{"formula": "cubic AlAs", "xc": "HSE06", "theoretical band gap Eg [eV]": 2.1, "experiment": "band gap = 2.16 eV (approximate)"}